With DFT-r2SCAN, we obtain for NiPt2Sc (P4/mmm) an E_f of -0.95 eV atom⁻¹.